Calculated properties

With PBEsol, we obtain for the (001) face of C11b WSi2 (thickness t = 7.8 Å) an avg. NN distance r_NN of 2.545 Å, a geometric slab thickness excluding atomic radii of 6.351 Å and a shortest nearest-neighbor distance of 2.542 Å.
Calculations on the (10-10) face of trigonal Cd3MgZn2O6 [#157] (thickness t = 5.1 Å) with r²SCAN+D4 yield a VBM depth below vacuum of 6.0 eV.